Simulation summary

Calculations on Mo(C3H2O4)(H2O)4⁺ (aq) (octahedral, quartet, ligand bound by 2 carboxyl O; ligand, in any protonation state: malonate) with B3LYP-D4/C-PCM with 12 explicit outer waters yield a mean coordination bond length ⟨Mo–O(carboxyl)⟩ of 2.077 Å, an average Mo–O_w bond distance of 2.147 Å, a number of solute–outer water hydrogen bonds with the solute as donor of 8 and a number of hydrogen bonds donated to the solute by outer-shell water molecules of 4.
With r²SCAN+rVV10//rev-vdW-DF2, we obtain for atomic H adsorbed on Ru(10-15) precovered with 1.2 dmpd per nm² (1.69 nm² cell, dmpd: 2,4-dimethylpentadienyl) (remark: the same calculation in rev-vdW-DF2 missed its lab check on clean surfaces; the clean surface's cell may differ in width) a ΔE_ads relative to the clean surface (positive = weaker adsorption) of 0.00 eV.
With r²SCAN, we obtain for K diffusion by exchange with a vacancy in Al3 Ru2 [I4/mmm, No. 139] (replacing ruthenium, with a ruthenium-site vacancy as its partner) (remark: this method missed its lab check; may not be converged with the cell's size) a diffusion activation energy at constant vacancy concentration of 2.30 eV.
Calculations on an O atom (bonded to 1 In, 1 Ga and 2 Zn; to 1 In, 1 Ga and 1 Zn without the defect; 3.64 Å from the defect) at an O vacancy (charge 0; the missing O was bonded to 2 In, 1 Ga and 1 Zn; nearest metals Zn at 1.7 Å, In at 2.1 Å, In at 2.1 Å, Ga at 2.5 Å and In at 3.3 Å) in amorphous In-Ga-Zn oxide (In:Ga:Zn = 1:2:1) with LAK on r²SCAN geometries (remark: such values missed their lab check; a learned potential made the glass) yield a NQCC C_Q for ¹⁷O of 1.82 MHz.
Calculations on the CoCl2···SiF2 reactant complex on the gas-phase insertion pathway to Co(SiClF2)Cl (spin quartet) with PW6B95-D3(BJ)//ωB97X-D3(BJ) (remark: not checked against measurements) yield an enthalpy change from the free reactants at 298 K of -60.7 kJ mol⁻¹.
With one-shot HSE06 on r²SCAN+rVV10 orbitals and geometries, we obtain for a free-standing (111) film of 5 cation layers cut from cubic (fluorite, Fm-3m) CeO2 (with 3 HF taken up on each face per 51 Å² cell) (remark: not checked against measurements; sensitive to the arrangement of H; the k-mesh can miss a band edge) an ionisation potential averaged over the two faces of 8.50 eV.
Calculations on an O atom (bonded to 4 In; 3.50 Å from the defect) at interstitial H (charge -1; as H on metal; nearest metals In at 1.9 Å, In at 2.0 Å, In at 2.9 Å, In at 3.1 Å and In at 3.3 Å) in indium zinc oxide (amorphous, 5 In per 1 Zn) with LAK on r²SCAN geometries (remark: such values missed their lab check; a learned potential made the glass; usually not the lowest form at this charge; includes a lasting rearrangement of the glass) yield a NQCC C_Q for ¹⁷O of 2.10 MHz.
Calculations on N_Si in the vicinity of the SiO2/Si(001) interface (1.5 Å into Si from interface 2, site bonded to 2 O and 2 Si) with HSE (remark: one site in one model; its rebonding leaves an atom further out short of a bond; this method missed its lab check) yield an isotropic 29Si hyperfine splitting constant of the atom bearing the most spin density, in the 0 charge state of -195.9 MHz.
With r²SCAN, we obtain for a Zn atom (bonded to 4 O; 3.59 Å from the defect) at an O vacancy with one H 3.6 Å away (charge -1; as H on metal; the missing O was bonded to 1 Ga and 3 Zn; the metals nearest to the vacant site are Zn at 1.2 Å, Ga at 1.6 Å, Zn at 2.4 Å, Ga at 3.0 Å and Ga at 3.5 Å) in amorphous In-Ga-Zn-O (In:Ga:Zn = 1:3:2) (remark: not checked against measurements; a learned potential made the glass; metals trap two of the electrons, and in HSE06 such forms are almost never as stable as charge +1; without the cell's charged background, about 0.2 eV higher per unit of positive charge; with the core hole its sign may differ) an initial-state Zn 1s core-level shift (CLS) from the mean Zn binding energy in the defect-free film of -0.55 eV and a ΔE_B(Zn 1s, initial state) with respect to the same site in the defect-free cell of -0.42 eV.
Calculations on C6H6(ads) on Ir(100) with r²SCAN+rVV10//rev-vdW-DF2 (remark: the same calculation in rev-vdW-DF2 missed its lab check) yield an adsorption energy (negative values indicate binding) of -3.58 eV and a formation energy referenced to gas-phase CH4 and H2 of 3.69 eV.
Calculations on a nearest-neighbor F_C–Mg_Si pair in 4H-SiC (lowest-energy configuration for each charge state) with HSE (remark: not checked against measurements) yield a relaxation volume of the defect with charge -1, electron chemical potential at the VBM of 10.3 Å^3, a relaxation volume (charge state -1, electron reservoir at the CBM) of 9.9 Å^3, a slope of defect formation energy vs. (001) biaxial tensile strain, charge state -1, Fermi level at VBM of -65 meV/%, a dE_f/dε for uniaxial stress ∥ [100] (ε > 0 in tension, q = -1, E_F = E_VBM, min. over orientations) of -62 meV/% and an upper limit over orientations of the formation energy vs. tensile strain slope, uniaxial stress along [100], charge -1, Fermi energy at the valence band edge of 48 meV/%.
Calculations on one impact of a neutral 25 eV Ar atom on α-cristobalite SiO2(101) bearing 4.9 single silanols per nm² plus 4.9 added HCl per nm² (normal-incidence trajectory, lateral offset 1.69 Å from H (0.7 Å above top) and 1.79 Å from O (at top), T = 0 K, evaluated when the force on the projectile is greatest) with PBEsol on r²SCAN geometries (remark: not checked against measurements; one trajectory, not a mean) yield an E_pot − E_pot(slab at rest, projectile at ∞) of 13.27 eV.
Calculations on the S recoil in Mo1 S2 (2H, 3-fold Mo-coordinated PKA, 150 atoms, T = 0 K, r2SCAN+rVV10 lattice constants, PKA direction [-1 0.24 0.76 0.03] at 38° to a bond, impact parameter 0.9 Å on the S atom 3.0 Å ahead) with r²SCAN molecular dynamics yield a peak displacement of the struck atom (6.91 eV recoil) of 1.18 Å, a peak displacement of the struck atom (9.95 eV recoil) of 2.12 Å, a peak displacement of the struck atom (11.9 eV recoil) of 2.76 Å, a peak displacement of the struck atom (14.3 eV recoil) of 3.20 Å, a peak displacement of the struck atom (17.2 eV recoil) of 3.60 Å and a peak displacement of the struck atom (18.8 eV recoil) of 5.63 Å.
With r²SCAN, we obtain for a nearest-neighbor In_Sn–N_O pair in alpha-SnO (charge -1, Cs symmetry, local vibrational mode: the highest of 2) (remark: its lab check passed, but had no case like this) a vibrational frequency in the harmonic approximation of 580 cm^-1 and a harmonic LVM frequency (defect nitrogen as ¹⁵N instead of ¹⁴N) of 566 cm^-1.
Calculations on a bilayer of ZrSSe (Se-Zr-S from the bottom) on HfSe2 in AbC AbC stacking (sites lettered from the bottom, anions in capitals, strained to a common lattice) with r²SCAN+rVV10 (remark: not checked against measurements) yield a calculated energy gap of 0.72 eV.
Calculations on an In atom (bonded to 5 O; 3.50 Å from the defect) at an O vacancy holding two H (charge +2; as one H on metal and a hydroxyl; the missing O was bonded to 2 In and 1 Ga; nearest metals Ga at 1.9 Å, In at 2.3 Å, In at 2.4 Å, In at 3.4 Å and Ga at 3.5 Å) in indium gallium oxide (amorphous, 1 In per 2 Ga) with r²SCAN (remark: such values missed their lab check, which had only other elements; a learned potential made the glass; includes a lasting rearrangement of the glass) yield a nuclear quadrupole interaction constant C_Q(¹¹⁵In) of 68 MHz and an EFG asymmetry parameter η of 0.83.
Calculations on a 6-atom Sb cluster on W(110), with half a layer of O in threefold hollows (2×1) (lowest form found, unreacted with the surface) with GGA-PBEsol (remark: the same calculation in r2SCAN+rVV10 missed its lab check; the flat form isn't level) yield an energy per atom to break the cluster up completely into isolated adatoms on the surface of -0.26 eV, a detachment energy of one atom to an isolated adatom of -0.03 eV, a binding energy per atom relative to free atoms (positive = bound) of 3.44 eV and a binding energy relative to separate adsorbed clusters of 3 and 3 atoms (positive if bound) of -1.38 eV.
With collision-limit rate theory on ωB97M-V//ωB97X-D3(BJ), we obtain for the gas-phase ligand-exchange reaction Si(OCH3)4 + AlCl3 → SiCl(OCH3)3 + Al(CH3O)Cl2 (remark: not checked against measurements; no saddle was found, and the real rate may be far lower; the pair may be trapped as a complex) an upper limit to log₁₀ k at 100 °C (high-pressure limit, k in cm³ molecule⁻¹ s⁻¹) of -12.2, an upper limit to log₁₀ k at 200 °C (high-pressure limit, k in cm³ molecule⁻¹ s⁻¹) of -11.4, an upper limit to log₁₀ k at 300 °C (high-pressure limit, k in cm³ molecule⁻¹ s⁻¹) of -10.8 and an upper limit to log₁₀ k at 400 °C (high-pressure limit, k in cm³ molecule⁻¹ s⁻¹) of -10.5.
With r²SCAN+rVV10, we obtain for a surface Mo atom (bonded to O and 10 Mo, and to N of the adsorbate; 0.9 Å below the adsorbate-free surface's top heavy atom; one of 2 alike) beside reacted Hf(NEtMe)4 (split into C9H24HfN3 (on Mo and O) and C3H8N (on Mo)) on p(2×1)-O/Mo(110) (0.5 ML, threefold hollow) (adsorbed at an areal density of 0.55/nm²) (remark: other products may be lower) a Mo-O bond distance of 2.18 Å, a min. Mo-Mo bond distance of 2.56 Å, a longest Mo–Mo bond length of 3.35 Å and an interatomic distance of the Mo-N bond (substrate to adsorbate) of 2.44 Å.
Calculations on a surface Ti atom (bonded to 9 Ti, and to C and O of the adsorbate; level with the adsorbate-free surface's top heavy atom; one of 3 alike) beside the adsorbed product of the step CoCp(CO)2 → Co(C5H5)(CO)* + CO* on clean (0001) surface of titanium (adsorbed at an areal density of 0.84/nm²) with r²SCAN+rVV10 (remark: the product may have lower forms) yield a min. Ti-Ti bond distance of 2.75 Å, a longest Ti–Ti bond length of 3.22 Å, an interatomic distance of the Ti-C bond (substrate to adsorbate) of 2.09 Å and an interatomic distance of the Ti-O bond (substrate to adsorbate) of 2.13 Å.
Calculations on a vacancy of In next to interstitial H in CuAu-I ordered InGaAs2 [P-4m2] (In and Ga in alternate (001) planes (the real alloy is mostly random), charge -1, Cs symmetry, local vibrational mode: the highest of 3, mainly a stretch of As-H) with r²SCAN (remark: a nearby empty level may soften the modes too much) yield a H→D isotope shift of the defect's harmonic vibrational frequency of -624.6 cm^-1 and a harmonic H/D frequency ratio with the defect's H replaced by D of 1.405.
With HSE, we obtain for Al on Zr's site next to C on O's site in monoclinic ZrO2 [P21/c] (charge +2, spin 1/2, on the O site with 3 Zr at a mean 2.09 Å, about C1 symmetry, nucleus: O with 1 Al at 1.88 Å and 3 Zr at 2.19 to 2.30 Å, 2.72 Å from the atom with the most spin) a smallest-magnitude principal value of the ¹⁷O hyperfine tensor of -5.82 MHz, a ¹⁷O HFC principal value A_ii (second largest in magnitude) of -5.88 MHz, an oxygen-17 hyperfine interaction tensor eigenvalue farthest from zero of -12.5 MHz and a core-polarization contribution to the ¹⁷O isotropic hyperfine coupling constant of 1.51 MHz.
With rev-vdW-DF2, we obtain for an ordered monolayer of the carboxylic acid C7H5F9O2 (R-COOH → RCOO* + ½ H2, R = 1H,1H,2H,2H-perfluorohexyl) on bare NiAl(110) surface (surface density 3.46 molecules per nm², 2 in each cell) (remark: this kind of calculation missed its lab check) a film thickness from the topmost atom of the uncoated substrate to the topmost atom of the monolayer, ignoring hydrogen of 9.9 Å.
Calculations on Si2H6(a) → SiH3SiH2(a) + H(a) on Si-terminated NiSi2(111) predosed to a coverage of 15.6 Ni atoms/nm² (cell cross-section 1.15 nm^2) with rev-vdW-DF2 (remark: not checked against measurements; the surface itself rearranges; an adsorbate has partly split) yield a ΔE_r (each adsorbed species calculated separately) of 0.23 eV.
Calculations on the model's 9 O atoms bonded to four Al in the amorphous Al2O3 in a stack of metal-insulator-metal structure with Pt(111) electrodes and an amorphous Al2O3 dielectric with PBEsol on r²SCAN geometries (remark: atoms' shifts narrowly missed their lab check; one small model of the interface; the shift's zero is unsure by a few tenths of an eV) yield an average O 1s binding energy shift without final-state screening, with zero at the mean line in amorphous Al2O3 at a distance of 3 to 5.5 Å from the metal of 0.58 eV, a minimum O 1s initial-state CLS with respect to the average line position 3–5.5 Å from the metal in a-Al2O3 of 0.29 eV and a maximum initial-state contribution to the O 1s binding-energy shift, measured from the mean line 3 to 5.5 Å into the amorphous Al2O3 from the metal of 1.17 eV.
Calculations on interstitial H near the interface of nitrided SiO2 on 4H-SiC(11-20) (d = 1.4 Å from interface 1 into a-SiO2, bonding: 1 N (q = +1), 1 Si (q = -1)) with HISS (remark: one site in one model; shallow levels aren't counted; its depth differs with its charge) yield an equilibrium defect charge at E_F − E_V = 0, referenced to the 4H-SiC valence band of 1 e and a thermodynamically stable charge state with the Fermi level at the 4H-SiC CBM of -1 e.
With DD-RSH-CAM, we obtain for Pd_i in C1 N4 Si2 [Aea2, No. 41] (remark: a lower state may be missing; less sure for a partly filled d or f shell; the carriers may be the host's own; a charge may not be stable; this method missed its lab check) a (2−/3−) CTL above the VBM of 6.75 eV, a (2−/3−) CTL below the CBM of 0.71 eV, a (3−/4−) CTL above the VBM of 7.02 eV and a (3−/4−) CTL below the CBM of 0.44 eV.
With r²SCAN ΔSCF, we obtain for an In atom (neighbours O at 2.01, 2.05, 2.05 and 2.14 Å; nearest metal Ga at 3.25 Å; 2.36 Å from the defect) at an O vacancy (charge +2; the missing O was bonded to 3 In; nearest metals In at 2.2 Å, In at 2.4 Å, In at 2.7 Å, Ga at 2.8 Å and Zn at 3.3 Å) in amorphous In-Ga-Zn-O (In:Ga:Zn = 2:3:1) (remark: not checked against measurements; a learned potential made the glass; without the cell's charged background, about 0.2 eV higher per unit of positive charge) an In 3d BE shift vs. mean In BE of the defect-free film of 0.29 eV.
With r²SCAN+rVV10//rev-vdW-DF2, we obtain for F* on Si-terminated PtSi(011), axes b < a < c, pre-covered by 5.7 F*/nm² (cell cross-section 1.58 nm^2) (remark: the same calculation in rev-vdW-DF2 missed its lab check on clean surfaces; the surface itself rearranges; the layer rearranges into a lower form than its reference) an adsorption energy (negative values indicate binding) of -4.55 eV and a ΔE_ads relative to the clean surface (positive = weaker adsorption) of 1.15 eV.
With r²SCAN, we obtain for interstitial F at the Ga core of the 90° Shockley partial in GaSb [F-43m] (Burgers vector 1/6⟨112⟩, line along ⟨110⟩, glide plane (111), core structure: glide set, with the double-period reconstruction, one defect per 17.3 Å of line) (remark: this method missed its lab check in Si; depends on the cell, as carriers may sit on the other dislocation) a defect–dislocation interaction energy, attraction counted as positive, Fermi energy 0.07 eV above the valence band edge of 0.13 eV and a defect–dislocation interaction energy, attraction counted as positive, Fermi energy 0.37 eV above the valence band edge of 0.13 eV.
Calculations on interstitial H in amorphous In-Si-Zn oxide (In:Si:Zn = 3:1:2) (Fermi level at the conduction band minimum, against ½H2) with HSE (remark: a learned potential made the glass; not checked against measurements) yield a σ of the defect formation energy E^f over all sampled sites for q = +1 of 0.30 eV and a site-to-site standard deviation of the defect formation energy (q = -1, hydride only for q = -1) of 0.41 eV.
With HSE06 ΔSCF on r²SCAN+rVV10 geometries, we obtain for a Si atom (bonded to 4 Cl, and to 2 O of the surface) of intact adsorbed SiCl4 on AlN(10-10) with one OH adsorbed at each top-layer Al site and one H at each top-layer N site (adsorbed at an areal density of 1.08/nm²) (remark: its lab check passed, but had no case like this; the surface is metastable, as it has a lower form; at best metastable, as a reacted form is lower) a BE(Si 2p3/2) relative to E_vac of the surface prior to adsorption (single-line experimental calibration) of 108.15 eV.